According to PBEsol on HSE06 geometries, the oxygen–hafnium complex (Oᵢ–Hf(In)) in ZnGaInO₄ (P2/m) (Ga/Zn row ordering, q = +2, S = 1/2, In site with 6 O neighbors at 2.19 Å on average, near-Cs symmetry) has a net spin on all the Ga atoms of 0.00 electrons, a net spin on all the Hf atoms of -0.01 electrons, a net spin on all the In atoms of 0.02 electrons, a net spin on all the O atoms of 0.98 electrons and a net spin on all the Zn atoms of 0.01 electrons. According to HSE06, a vacancy on the nitrogen sublattice (V(N)) in GaN (charge state 0, total spin 1/2, point group approx. Cs) has a net spin on all the Ga atoms of 0.65 electrons and a net spin on all the N atoms of 0.35 electrons.